DFT results

AlMe2Cl adsorbed on hydroxylated monoclinic ZrO2(-111), with 2.3 terminal OH, 2.3 bridging OH and 2.3 H2O per nm² (coverage 0.75 per nm², intact) was studied in r²SCAN+rVV10 (remark: a bond of the surface opens), where its shortest bond from adsorbate Cl to surface Zr equals 2.80 Å, its shortest bond from adsorbate Al to surface O equals 1.84 Å, its largest change in Al-Cl bond length on adsorption equals 0.169 Å and its largest change in Al-C bond length on adsorption equals 0.029 Å.